r2SCAN gives LiAgSiS₃ (space group No. 20) a volume of 20 Å³ per atom.
r2SCAN+rVV10 predicts that LiAl5Sb4Te2 (space group C2) has a volume of 29 Å³ per atom.
r2SCAN gives MgAu2HfO4 (space group C2/c) a volume of 14 Å³ per atom.
r2SCAN gives Co2Zn (space group I4/mmm) a volume of 12 Å³ per atom.